Relaxed structures from a DFT study of Sr on Al's site in Al2SbAs (P-4m2)

They can include metastable forms and reference structures, such as a clean host or a free molecule. Learned potentials proposed many of the starting structures, and made any amorphous part.

A periodic cell (Al47As24Sb24Sr, charge -1), relaxed in r2SCAN+rVV10:
96
Lattice="0 8.3578 11.8363 8.3578 -12.5367 0 8.3578 12.5367 0" pbc="T T T"
Sb 8.356 -12.501 0.006
Sb 8.361 -4.155 0.029
Sb 8.367 0.021 0.03
Sb 8.361 8.355 0.013
Al 8.362 -6.305 1.538
Al 4.194 -2.076 1.59
Al 8.364 -2.068 1.615
Al 12.535 -2.077 1.587
Al 4.344 2.096 1.575
Al 8.393 2.11 1.603
Al 12.391 2.093 1.571
Al 4.193 6.266 1.58
Al 8.365 6.263 1.592
Al 12.539 6.267 1.579
Al 8.361 10.483 1.559
Sr 8.521 -10.414 2.281
As 6.269 -6.272 2.941
As 10.457 -6.265 2.941
As 6.269 -2.081 2.974
As 10.456 -2.08 2.974
As 6.378 2.095 2.959
As 10.39 2.096 2.985
As 6.272 6.27 2.959
As 10.454 6.268 2.958
As 10.459 10.448 2.952
As 6.264 10.458 2.953
As 14.152 2.09 3.17
As 2.821 2.095 3.411
Al 6.265 -4.189 4.314
Al 10.452 -4.184 4.32
Al 6.279 0.013 4.336
Al 10.445 0.006 4.344
Al 6.278 4.178 4.322
Al 10.449 4.186 4.332
Al 14.506 4.198 4.345
Al 6.261 8.369 4.313
Al 10.457 8.363 4.315
Al 2.227 -0.06 4.402
Al 14.504 -0.011 4.357
Al 2.23 4.252 4.401
Sb 8.352 -8.37 5.834
Sb 8.353 12.562 5.843
Sb 8.356 -4.176 5.914
Sb 8.359 -0.005 5.949
Sb 8.361 4.194 5.929
Sb 4.181 8.367 5.929
Sb 8.358 8.367 5.905
Sb 12.539 8.36 5.928
Sb 4.257 -0.056 6.031
Sb 12.486 -0.037 6.008
Sb 12.489 4.229 5.986
Sb 4.263 4.256 6.018
Al 8.367 -6.289 7.475
Al 8.366 -2.102 7.538
Al 4.192 2.106 7.519
Al 8.365 2.102 7.523
Al 12.544 2.106 7.519
Al 8.366 6.287 7.516
Al 8.364 10.473 7.475
Al 8.367 14.637 7.469
Al 4.237 6.323 7.586
Al 12.517 6.3 7.558
Al 4.151 10.419 7.572
Al 12.59 10.401 7.587
As 6.302 -2.121 8.931
As 10.433 -2.114 8.922
As 6.269 2.105 8.885
As 10.462 2.112 8.876
As 2.097 6.258 8.861
As 6.318 6.305 8.928
As 10.427 6.291 8.904
As 14.635 6.257 8.861
As 6.287 10.458 8.873
As 10.44 10.452 8.87
As 6.29 14.638 8.859
As 10.439 14.639 8.856
Al 6.293 0.011 10.245
Al 10.424 0.02 10.237
Al 2.082 4.182 10.233
Al 14.639 4.181 10.233
Al 10.43 8.371 10.25
Al 6.277 12.553 10.226
Al 10.445 12.553 10.218
Al 6.282 4.187 10.255
Al 10.441 4.188 10.25
Al 2.043 8.318 10.261
Al 14.67 8.316 10.267
Al 6.293 8.388 10.267
Sb 8.36 -0.028 11.796
Sb 4.175 4.19 11.832
Sb 12.544 4.186 11.831
Sb 4.174 8.365 11.822
Sb 12.533 8.361 11.818
Sb 4.184 12.54 11.815
Sb 8.364 12.542 11.827
Sb 12.529 12.54 11.814

A periodic cell (Al47As24Sb24Sr, charge -1), relaxed in r2SCAN+rVV10 with forces of up to 0.10 eV/Å left:
96
Lattice="0 8.3578 11.8363 8.3578 -12.5367 0 8.3578 12.5367 0" pbc="T T T"
Sb 8.342 -12.484 0.013
Sb 4.172 -4.166 -0.001
Sb 8.355 -4.135 0.018
Sb 8.353 0.03 0.022
Sb 8.353 8.368 0.01
Al 8.362 -6.285 1.521
Al 4.187 -2.073 1.593
Al 8.36 -2.055 1.61
Al 12.534 -2.074 1.594
Al 4.343 2.098 1.576
Al 8.36 2.121 1.593
Al 12.372 2.091 1.575
Al 4.185 6.269 1.578
Al 8.36 6.271 1.583
Al 12.536 6.267 1.577
Al 8.363 10.496 1.558
Sr 8.348 -10.312 2.214
As 6.272 -6.275 2.934
As 10.447 -6.273 2.935
As 6.266 -2.08 2.973
As 10.448 -2.079 2.971
As 6.36 2.099 2.972
As 10.357 2.098 2.974
As 6.269 6.273 2.952
As 10.447 6.273 2.95
As 6.267 10.456 2.954
As 10.454 10.459 2.955
As 2.666 2.095 3.266
As 14.032 2.084 3.277
Al 6.266 -4.19 4.311
Al 10.447 -4.188 4.312
Al 6.274 0.012 4.337
Al 10.442 0.011 4.338
Al 6.272 4.188 4.321
Al 10.435 4.188 4.319
Al 6.26 8.366 4.311
Al 10.451 8.367 4.31
Al 2.209 -0.023 4.375
Al 14.506 -0.034 4.38
Al 2.222 4.223 4.376
Al 14.488 4.219 4.372
Sb 8.353 -8.369 5.835
Sb 8.355 -4.177 5.909
Sb 8.357 0.001 5.943
Sb 8.355 4.2 5.925
Sb 4.175 8.363 5.918
Sb 8.355 8.372 5.904
Sb 12.534 8.365 5.916
Sb 8.358 12.564 5.851
Sb 4.237 -0.043 6.011
Sb 12.476 -0.047 6.016
Sb 4.246 4.252 6.002
Sb 12.463 4.257 5.995
Al 8.357 -6.286 7.475
Al 8.359 -2.101 7.529
Al 4.178 2.111 7.51
Al 8.362 2.108 7.517
Al 12.546 2.116 7.503
Al 8.357 6.292 7.514
Al 8.36 10.475 7.477
Al 8.362 14.64 7.475
Al 4.211 6.321 7.573
Al 12.501 6.322 7.568
Al 4.143 10.406 7.57
Al 12.575 10.41 7.566
As 6.288 -2.113 8.912
As 10.427 -2.117 8.915
As 6.255 2.121 8.865
As 10.468 2.124 8.86
As 2.082 6.265 8.867
As 6.297 6.304 8.911
As 10.414 6.302 8.911
As 14.626 6.265 8.861
As 6.28 10.46 8.867
As 10.437 10.457 8.867
As 6.283 14.646 8.855
As 10.435 14.643 8.862
Al 6.273 0.025 10.213
Al 10.452 0.028 10.207
Al 2.079 4.188 10.237
Al 6.272 4.194 10.247
Al 10.44 4.193 10.247
Al 14.631 4.188 10.233
Al 6.273 12.558 10.218
Al 10.446 12.554 10.221
Al 2.033 8.328 10.271
Al 14.664 8.327 10.262
Al 6.281 8.385 10.254
Al 10.426 8.382 10.255
Sb 8.367 0.03 11.73
Sb 12.538 4.193 11.834
Sb 4.174 8.367 11.823
Sb 12.532 8.361 11.822
Sb 4.19 12.543 11.815
Sb 12.531 12.538 11.816
Sb 8.357 12.554 11.818

A periodic cell (Al23As12Sb12Sr, charge -1), relaxed in r2SCAN+rVV10 with forces of up to 0.11 eV/Å left:
48
Lattice="-4.1789 -8.3578 -5.9181 4.1789 -8.3578 5.9181 -8.3578 4.1789 5.9181" pbc="T T T"
Sr -4.149 -6.385 -3.821
As -6.814 -6.276 -2.695
Al -2.08 -12.543 -1.671
Al -6.376 -8.388 -1.564
Al -6.39 -4.168 -1.578
Al -1.946 -8.402 -1.529
Al -1.976 -4.168 -1.532
Sb -4.169 -8.335 -0.085
Sb -4.182 -4.2 -0.091
Sb -8.428 -4.127 0.054
Al -0.009 -10.59 1.529
Al -4.191 -10.453 1.512
Al -4.164 -6.261 1.541
Al -4.088 -2.105 1.535
Al 0.069 -2.002 1.521
Al -8.339 -6.253 1.59
Al 0.005 -6.289 1.569
Al -8.204 -2.058 1.623
As 2.034 -10.554 2.907
As -6.251 -10.489 2.904
As -2.113 -10.487 2.896
As -6.224 -6.281 2.918
As -2.09 -6.279 2.922
As 2.058 -6.323 2.947
As -10.424 -6.235 2.94
As -6.109 -2.113 2.934
As -2.027 -2.074 2.91
As -9.878 -2.094 3.304
Al -6.26 -12.606 4.239
Al 2.063 -8.454 4.221
Al -6.274 -8.388 4.262
Al -2.095 -8.394 4.257
Al -6.239 -4.204 4.293
Al -2.072 -4.174 4.267
Al -6.243 -0.032 4.3
Sb -8.367 -8.412 5.785
Sb 0.001 -8.385 5.849
Sb -4.178 -8.39 5.863
Sb -4.154 -4.2 5.891
Sb 0.013 -4.205 5.862
Sb -8.263 -4.258 5.998
Sb -4.217 -0.051 5.999
Sb -8.277 0.025 5.992
Al -0.148 -6.301 7.449
Al -4.252 -6.309 7.462
Al -4.213 -2.149 7.538
As -2.183 -6.335 8.802
Sb -4.199 -4.232 11.63

A periodic cell (Al47As24Sb24Sr, charge -1), relaxed in r2SCAN+rVV10 with forces of up to 0.12 eV/Å left:
96
Lattice="0 8.3578 11.8363 8.3578 -12.5367 0 8.3578 12.5367 0" pbc="T T T"
Sb 4.176 -4.17 0.012
Sb 8.358 -4.162 0.044
Sb 12.542 -4.17 0.011
Sb 4.182 0.007 -0.001
Sb 8.358 0.012 0.037
Sb 8.358 8.341 0.019
Al 8.362 -6.312 1.551
Al 4.192 -2.075 1.603
Al 8.363 -2.072 1.626
Al 12.54 -2.076 1.604
Al 4.344 2.097 1.59
Al 8.366 2.101 1.608
Al 12.382 2.093 1.585
Al 4.186 6.266 1.596
Al 8.362 6.251 1.597
Al 12.539 6.266 1.594
Al 8.368 10.473 1.56
Sr 8.368 -10.489 2.212
As 6.271 -6.269 2.957
As 10.45 -6.27 2.956
As 6.269 -2.081 2.987
As 10.454 -2.082 2.984
As 6.362 2.091 2.983
As 10.367 2.088 2.982
As 6.273 6.271 2.967
As 10.449 6.268 2.966
As 6.274 10.464 2.963
As 10.457 10.463 2.965
As 2.676 2.1 3.289
As 14.052 2.095 3.278
Al 6.265 -4.187 4.331
Al 10.453 -4.187 4.33
Al 6.277 4.181 4.332
Al 10.44 4.178 4.329
Al 6.266 8.37 4.321
Al 10.453 8.367 4.319
Al 2.225 -0.024 4.4
Al 6.28 0.008 4.353
Al 10.444 0.006 4.351
Al 14.502 -0.024 4.397
Al 2.214 4.222 4.388
Al 14.505 4.218 4.38
Sb 8.356 -8.371 5.853
Sb 8.358 -4.178 5.926
Sb 8.36 4.194 5.939
Sb 4.184 8.36 5.934
Sb 8.359 8.371 5.917
Sb 12.531 8.361 5.933
Sb 8.362 12.566 5.862
Sb 4.249 -0.05 6.033
Sb 8.362 -0.003 5.96
Sb 12.475 -0.047 6.031
Sb 4.249 4.235 6.009
Sb 12.469 4.242 6.002
Al 8.363 -6.291 7.488
Al 8.363 -2.103 7.545
Al 4.189 2.103 7.532
Al 8.366 2.103 7.535
Al 12.538 2.109 7.527
Al 8.362 6.288 7.526
Al 8.363 10.475 7.488
Al 8.364 14.638 7.491
Al 4.233 6.306 7.574
Al 12.493 6.306 7.571
Al 4.148 10.405 7.584
Al 12.577 10.403 7.585
As 6.291 -2.116 8.927
As 10.432 -2.117 8.929
As 6.267 2.107 8.893
As 10.461 2.11 8.891
As 14.617 6.246 8.856
As 2.104 6.25 8.86
As 6.307 6.295 8.927
As 10.415 6.293 8.925
As 6.284 10.455 8.881
As 10.438 10.455 8.882
As 6.282 14.635 8.869
As 10.44 14.636 8.874
Al 6.294 0.013 10.25
Al 10.429 0.014 10.248
Al 2.086 4.183 10.246
Al 14.632 4.179 10.243
Al 14.645 8.309 10.245
Al 6.272 12.551 10.235
Al 10.449 12.55 10.236
Al 6.281 4.187 10.267
Al 10.438 4.186 10.267
Al 2.065 8.311 10.254
Al 6.289 8.379 10.268
Al 10.428 8.377 10.265
Sb 8.349 -4.19 11.794
Sb 8.361 -0.025 11.8
Sb 12.533 8.36 11.832
Sb 4.186 12.542 11.828
Sb 8.36 12.533 11.832
Sb 12.536 12.54 11.829

A periodic cell (Al47As24Sb24Sr, charge +1), relaxed in r2SCAN+rVV10:
96
Lattice="0 8.3578 11.8363 8.3578 -12.5367 0 8.3578 12.5367 0" pbc="T T T"
Sb 4.17 4.133 0.023
Sb 8.358 4.1 0.004
Sb 12.552 4.127 0.026
Sr 8.337 -9.822 1.459
Al 4.159 -2.115 1.573
Al 12.552 -2.116 1.574
Al 4.241 2.033 1.632
Al 8.354 1.981 1.59
Al 12.468 2.028 1.639
Al 8.357 6.222 1.585
Al 12.521 6.246 1.579
Al 4.197 6.25 1.578
Al 8.354 10.435 1.556
Al 8.357 -2.18 1.686
Al 8.364 -6.171 1.924
As 6.272 10.403 2.938
As 10.437 10.409 2.935
As 6.204 -6.288 3.042
As 10.519 -6.286 3.046
As 6.246 -2.161 2.959
As 10.466 -2.159 2.962
As 6.317 2.037 2.953
As 10.389 2.039 2.955
As 6.268 6.245 2.954
As 10.445 6.249 2.951
As 2.307 2.033 3.07
As 14.391 2.024 3.09
Al 2.109 -0.056 4.319
Al 14.596 -0.068 4.329
Al 6.266 -0.042 4.319
Al 10.444 -0.04 4.322
Al 6.273 4.143 4.289
Al 10.437 4.147 4.287
Al 6.266 8.339 4.319
Al 10.445 8.345 4.317
Al 6.251 -4.19 4.4
Al 10.468 -4.188 4.401
Al 2.147 4.095 4.37
Al 14.569 4.097 4.371
Sb 4.182 -0.082 5.916
Sb 12.526 -0.083 5.925
Sb 8.354 -0.049 5.905
Sb 4.218 4.209 5.915
Sb 8.356 4.184 5.879
Sb 12.494 4.208 5.914
Sb 8.357 8.347 5.91
Sb 8.356 12.507 5.889
Sb 8.359 16.674 5.894
Sb 8.359 -4.198 5.96
Sb 4.203 8.362 5.961
Sb 12.513 8.364 5.955
Al 4.094 2.071 7.403
Al 8.356 2.083 7.431
Al 12.62 2.072 7.404
Al 8.358 -6.317 7.512
Al 8.357 -2.094 7.543
Al 4.183 6.26 7.521
Al 8.357 6.256 7.488
Al 12.529 6.262 7.516
Al 8.359 10.438 7.507
Al 8.359 14.585 7.496
Al 4.157 10.435 7.584
Al 12.559 10.438 7.577
As 6.188 2.125 8.707
As 10.524 2.125 8.706
As 6.304 -2.088 8.943
As 10.409 -2.089 8.943
As 2.097 6.233 8.86
As 14.614 6.234 8.854
As 6.275 6.275 8.854
As 10.438 6.275 8.854
As 6.278 10.424 8.896
As 10.439 10.423 8.894
As 6.278 14.594 8.86
As 10.439 14.591 8.862
Al 6.168 0.109 10.137
Al 10.557 0.109 10.133
Al 6.163 4.161 10.122
Al 10.547 4.161 10.121
Al 2.078 4.146 10.22
Al 14.633 4.149 10.216
Al 6.247 8.329 10.244
Al 10.464 8.33 10.244
Al 6.264 12.515 10.24
Al 10.454 12.513 10.242
Al 2.047 8.297 10.259
Al 14.665 8.296 10.255
Sb 8.367 1.028 11.404
Sb 8.354 4.018 11.628
Sb 4.172 4.149 11.82
Sb 12.542 4.152 11.816
Sb 8.355 8.199 11.815
Sb 4.166 8.336 11.827
Sb 12.547 8.335 11.827
Sb 8.355 16.669 11.823
Sb 8.356 20.882 11.827

A periodic cell (Al47As24Sb24Sr, charge +1), relaxed in r2SCAN+rVV10:
96
Lattice="0 8.3578 11.8363 8.3578 -12.5367 0 8.3578 12.5367 0" pbc="T T T"
Sb 12.553 4.148 0.015
Sb 4.178 4.16 0.005
Sr 8.253 -9.793 1.487
Al 8.349 10.467 1.542
Al 4.157 -2.092 1.561
Al 12.545 -2.091 1.563
Al 8.337 2.017 1.582
Al 4.231 2.062 1.615
Al 12.445 2.053 1.632
Al 8.353 6.249 1.572
Al 4.193 6.274 1.564
Al 12.516 6.268 1.569
Al 8.353 -2.152 1.666
Al 8.362 -6.143 1.898
As 6.244 -2.137 2.946
As 10.459 -2.131 2.949
As 6.302 2.065 2.946
As 10.369 2.068 2.949
As 6.264 6.269 2.94
As 10.441 6.278 2.94
As 6.266 10.426 2.925
As 10.433 10.441 2.921
As 6.204 -6.271 3.027
As 10.513 -6.26 3.032
As 2.285 2.066 3.036
As 14.33 2.042 3.128
Al 14.583 -0.06 4.334
Al 2.105 -0.019 4.3
Al 6.258 -0.018 4.307
Al 10.439 -0.014 4.311
Al 6.268 4.171 4.281
Al 10.426 4.178 4.279
Al 6.264 8.362 4.306
Al 10.438 8.376 4.303
Al 6.245 -4.168 4.385
Al 10.466 -4.162 4.386
Al 2.147 4.12 4.353
Al 14.549 4.129 4.381
Sb 8.356 -8.372 5.879
Sb 8.356 -4.171 5.942
Sb 12.512 -0.061 5.926
Sb 4.173 -0.045 5.903
Sb 8.348 -0.022 5.891
Sb 4.214 4.232 5.908
Sb 8.348 4.208 5.875
Sb 12.472 4.239 5.918
Sb 4.201 8.382 5.948
Sb 8.352 8.372 5.9
Sb 12.505 8.386 5.941
Sb 8.354 12.534 5.876
Al 4.097 2.098 7.4
Al 8.355 2.105 7.424
Al 12.616 2.098 7.398
Al 8.352 -6.288 7.498
Al 8.351 -2.07 7.528
Al 4.176 6.283 7.513
Al 8.349 6.283 7.482
Al 12.518 6.294 7.516
Al 8.357 10.463 7.494
Al 8.358 14.611 7.483
Al 4.15 10.453 7.574
Al 12.552 10.465 7.555
As 6.192 2.149 8.706
As 10.519 2.149 8.701
As 6.268 6.299 8.848
As 14.609 6.265 8.845
As 6.278 14.622 8.846
As 6.294 -2.065 8.923
As 10.403 -2.071 8.928
As 2.09 6.261 8.851
As 10.428 6.302 8.852
As 6.275 10.45 8.879
As 10.438 10.449 8.879
As 10.437 14.617 8.852
Al 6.173 0.126 10.128
Al 10.562 0.122 10.119
Al 6.161 4.185 10.119
Al 10.542 4.184 10.117
Al 2.073 4.172 10.208
Al 14.631 4.178 10.203
Al 14.662 8.326 10.246
Al 6.245 8.358 10.232
Al 10.458 8.36 10.236
Al 6.268 12.543 10.222
Al 10.456 12.536 10.229
Al 2.04 8.324 10.253
Sb 8.379 1.034 11.386
Sb 8.351 4.052 11.625
Sb 8.351 -4.144 11.826
Sb 4.165 4.171 11.809
Sb 12.541 4.177 11.806
Sb 8.35 8.238 11.807
Sb 4.163 8.36 11.816
Sb 12.542 8.362 11.818
Sb 8.359 12.486 11.823
Sb 8.35 16.696 11.81

A periodic cell (Al23As12Sb12Sr, atomic moments summing to 0.5 μB), relaxed in r2SCAN+rVV10:
48
Lattice="-4.1789 -8.3578 -5.9181 4.1789 -8.3578 5.9181 -8.3578 4.1789 5.9181" pbc="T T T"
Sr -4.144 -6.943 -4.132
As -6.615 -6.18 -2.843
Al -2.05 -12.493 -1.649
Al -6.379 -8.259 -1.576
Al -6.367 -4.104 -1.607
Al -2.059 -4.118 -1.589
Al -1.947 -8.268 -1.54
Sb -4.173 -8.287 -0.101
Sb -4.201 -4.15 -0.074
Sb -8.407 -4.086 0.037
Sb -8.404 -8.334 0.05
Al -0.058 -10.639 1.488
Al -4.191 -10.401 1.488
Al -4.174 -6.228 1.531
Al -4.108 -2.066 1.521
Al 0.006 -6.308 1.558
Al -8.332 -6.207 1.574
Al -8.212 -2.005 1.614
Al 0.066 -2.147 1.654
As -6.257 -10.413 2.878
As -2.122 -10.425 2.878
As -6.237 -6.241 2.92
As -2.085 -6.22 2.896
As -6.131 -2.064 2.934
As -2.058 -1.995 2.93
As -10.394 -6.165 2.97
As -10.061 -2.005 3.137
Al -6.145 -12.538 4.15
Al 1.974 -8.399 4.114
Al -2.087 -8.328 4.232
Al -6.285 -8.336 4.277
Al -6.232 -4.159 4.278
Al -2.067 -4.125 4.26
Al -6.23 0.033 4.265
Sb -8.355 -8.553 5.836
Sb -4.161 -8.351 5.842
Sb 0.011 -8.346 5.835
Sb 0.019 -4.144 5.836
Sb -4.15 -4.154 5.87
Sb -8.318 0.005 5.905
Sb -8.267 -4.267 5.957
Al -4.229 -6.27 7.427
Al -0.068 -6.249 7.408
Al -4.195 -2.095 7.488
As -6.343 -6.336 8.741
As -2.121 -6.294 8.743
As -6.277 -2.061 8.828
Sb -4.178 -4.798 11.302

A periodic cell (Al47As24Sb24Sr, atomic moments summing to 0.5 μB), relaxed in r2SCAN+rVV10 with forces of up to 0.11 eV/Å left:
96
Lattice="0 8.3578 11.8363 8.3578 -12.5367 0 8.3578 12.5367 0" pbc="T T T"
Sb 8.358 -8.547 0.029
Sb 8.357 -4.231 0.032
Sb 12.533 -4.18 0.002
Sb 4.188 0.023 0.007
Sb 8.355 -0.015 0.011
Sb 12.526 0.023 0.007
Al 8.356 -6.394 1.554
Al 4.192 -2.082 1.583
Al 8.359 -2.118 1.6
Al 12.526 -2.083 1.583
Al 4.305 2.112 1.619
Al 8.358 2.082 1.588
Al 12.415 2.112 1.618
Al 8.355 6.232 1.601
Al 4.178 6.255 1.585
Al 12.534 6.257 1.582
Al 8.358 10.339 1.67
Sr 8.365 -11.11 1.87
As 6.265 -6.279 2.94
As 10.447 -6.282 2.942
As 6.268 -2.089 2.965
As 10.449 -2.091 2.965
As 6.349 2.086 2.971
As 10.368 2.084 2.97
As 6.268 6.276 2.953
As 10.444 6.276 2.951
As 6.247 10.494 2.978
As 10.468 10.494 2.977
As 2.473 2.131 3.161
As 14.25 2.13 3.157
Al 6.266 -4.196 4.304
Al 10.447 -4.198 4.303
Al 6.286 -0.001 4.332
Al 10.434 -0.004 4.33
Al 6.287 4.178 4.317
Al 10.422 4.177 4.315
Al 6.267 8.369 4.319
Al 10.441 8.369 4.318
Al 2.213 0.042 4.405
Al 14.503 0.042 4.404
Al 2.167 4.215 4.365
Al 14.55 4.216 4.362
Sb 8.358 -8.372 5.866
Sb 8.359 -4.183 5.898
Sb 8.361 -0.006 5.94
Sb 4.241 4.192 5.95
Sb 8.354 4.185 5.931
Sb 12.473 4.183 5.944
Sb 4.178 8.354 5.905
Sb 8.353 8.364 5.911
Sb 12.533 8.353 5.905
Sb 8.358 12.569 5.861
Sb 4.252 -0.037 6.002
Sb 12.467 -0.038 6.002
Al 8.357 -6.288 7.465
Al 8.358 -2.113 7.512
Al 4.202 2.1 7.529
Al 8.359 2.094 7.53
Al 12.517 2.096 7.53
Al 4.262 6.264 7.497
Al 8.355 6.276 7.521
Al 12.449 6.259 7.494
Al 4.161 10.408 7.548
Al 12.554 10.409 7.547
Al 8.358 10.472 7.479
Al 8.36 14.639 7.488
As 2.141 6.22 8.784
As 14.571 6.218 8.779
As 6.281 -2.098 8.889
As 10.433 -2.096 8.89
As 6.273 2.09 8.898
As 10.443 2.09 8.898
As 6.294 6.28 8.907
As 10.416 6.281 8.906
As 6.278 10.45 8.865
As 10.436 10.453 8.867
As 6.273 14.625 8.857
As 10.445 14.629 8.856
Al 2.2 8.312 10.129
Al 14.509 8.308 10.124
Al 2.121 4.178 10.212
Al 14.591 4.176 10.209
Al 6.282 8.371 10.244
Al 10.429 8.372 10.245
Al 6.258 12.544 10.224
Al 10.455 12.548 10.224
Al 6.312 0.002 10.272
Al 10.405 0.002 10.273
Al 6.287 4.176 10.256
Al 10.428 4.177 10.256
Sb 8.354 20.27 11.375
Sb 4.183 4.182 11.835
Sb 4.182 12.529 11.822
Sb 8.357 12.524 11.808
Sb 12.534 12.528 11.819
Sb 8.355 16.674 11.791

A periodic cell (Al47As24Sb24Sr, atomic moments summing to 0.5 μB), relaxed in r2SCAN+rVV10 with forces of up to 0.11 eV/Å left:
96
Lattice="0 8.3578 11.8363 8.3578 -12.5367 0 8.3578 12.5367 0" pbc="T T T"
Sb 8.366 0.038 0.016
Sb 4.196 4.163 0
Sb 8.367 8.435 0.006
Sb 8.362 -12.33 0.06
Al 8.366 -6.161 1.628
Al 4.189 -2.069 1.594
Al 12.542 -2.07 1.593
Al 8.367 -2.041 1.625
Al 4.313 2.076 1.614
Al 8.369 2.131 1.603
Al 12.423 2.077 1.615
Al 4.195 6.274 1.569
Al 8.365 6.317 1.573
Al 12.535 6.272 1.568
Al 8.364 10.578 1.562
Sr 8.39 -9.767 1.937
As 6.277 6.28 2.942
As 10.452 6.281 2.943
As 6.274 10.466 2.947
As 10.455 10.469 2.946
As 6.262 -6.296 2.954
As 10.468 -6.297 2.957
As 6.272 -2.085 2.968
As 10.459 -2.084 2.97
As 6.351 2.103 2.978
As 10.385 2.103 2.979
As 2.516 2.066 3.195
As 14.249 2.063 3.163
Al 6.274 -4.183 4.323
Al 10.456 -4.183 4.324
Al 6.273 0.01 4.338
Al 10.454 0.01 4.339
Al 6.286 4.199 4.317
Al 10.444 4.2 4.316
Al 6.281 8.375 4.299
Al 10.445 8.377 4.298
Al 2.17 -0.029 4.372
Al 14.563 -0.025 4.365
Al 2.221 4.175 4.401
Al 14.514 4.167 4.386
Sb 8.364 -8.374 5.852
Sb 8.365 -4.18 5.911
Sb 8.363 0 5.925
Sb 8.365 4.207 5.916
Sb 4.198 8.367 5.906
Sb 8.363 8.374 5.904
Sb 12.53 8.369 5.901
Sb 8.365 12.562 5.879
Sb 4.222 -0.029 5.984
Sb 12.511 -0.027 5.978
Sb 4.258 4.265 5.987
Sb 12.48 4.265 5.979
Al 8.366 -6.284 7.487
Al 8.365 -2.088 7.512
Al 4.148 2.124 7.478
Al 8.367 2.107 7.491
Al 12.585 2.124 7.475
Al 8.364 6.295 7.511
Al 4.171 10.427 7.54
Al 12.559 10.424 7.541
Al 8.364 10.474 7.487
Al 8.367 14.638 7.49
Al 4.207 6.331 7.569
Al 12.527 6.331 7.563
As 6.237 2.145 8.813
As 10.496 2.144 8.812
As 6.285 -2.128 8.88
As 10.445 -2.127 8.88
As 2.087 6.285 8.876
As 6.299 6.312 8.902
As 10.432 6.308 8.896
As 14.643 6.284 8.873
As 6.283 10.459 8.871
As 10.444 10.46 8.868
As 10.442 14.65 8.866
As 6.29 14.65 8.865
Al 6.153 0.016 10.112
Al 10.572 0.019 10.113
Al 2.085 4.199 10.235
Al 6.248 4.201 10.225
Al 10.48 4.201 10.223
Al 14.647 4.199 10.235
Al 6.278 12.557 10.221
Al 10.448 12.556 10.22
Al 2.038 8.346 10.291
Al 14.687 8.344 10.289
Al 6.282 8.388 10.26
Al 10.446 8.386 10.252
Sb 8.361 0.555 11.369
Sb 4.179 4.195 11.832
Sb 8.363 4.245 11.803
Sb 12.553 4.195 11.83
Sb 4.184 8.368 11.827
Sb 12.54 8.368 11.826
Sb 12.53 12.52 11.834
Sb 8.363 12.571 11.822

A periodic cell (Al23As12Sb12Sr, atomic moments summing to 0.5 μB), relaxed in r2SCAN+rVV10 with forces of up to 0.12 eV/Å left:
48
Lattice="-4.1789 -8.3578 -5.9181 4.1789 -8.3578 5.9181 -8.3578 4.1789 5.9181" pbc="T T T"
As -6.584 -6.337 -2.866
Al -2.198 -12.555 -1.708
Al -6.33 -8.398 -1.593
Al -6.398 -4.272 -1.563
Al -1.992 -8.438 -1.501
Al -1.914 -4.209 -1.438
Sb -4.173 -4.222 -0.083
Sb -0.005 -16.551 -0.003
Sb -4.179 -8.381 -0.047
Sb -8.415 -4.182 0.069
Al -4.192 -10.477 1.54
Al -4.124 -6.284 1.527
Al -8.327 -6.295 1.605
Al 0.022 -6.267 1.627
Al -4.08 -2.135 1.55
Al 0.049 -1.917 1.594
Al 0.01 -10.45 1.731
Al -8.174 -2.127 1.659
Sr 0.221 -14.071 1.991
As -6.254 -10.507 2.937
As -6.188 -6.268 2.9
As -10.429 -6.236 2.944
As -2.035 -2.114 2.943
As -2.139 -10.528 2.969
As 2.108 -10.548 3.026
As -2.081 -6.315 2.95
As 2.099 -6.341 2.972
As -6.092 -2.127 2.97
As -9.861 -2.148 3.35
Al -6.167 -8.381 4.212
Al -6.306 -12.581 4.336
Al -2.111 -8.415 4.31
Al -6.205 -4.216 4.313
Al -2.073 -4.209 4.292
Al -6.232 -0.041 4.338
Al 2.103 -8.41 4.356
Sb -8.369 -7.897 5.53
Sb -4.185 -8.422 5.942
Sb -0.023 -8.396 5.896
Sb -4.143 -4.225 5.927
Sb -0.01 -4.241 5.913
Sb -8.264 -4.242 5.994
Sb -4.172 -0.051 5.976
Sb -8.232 0.078 6.06
Al -4.219 -6.315 7.513
Al -0.145 -6.327 7.518
Al -4.185 -2.142 7.527
As -2.178 -6.316 8.898
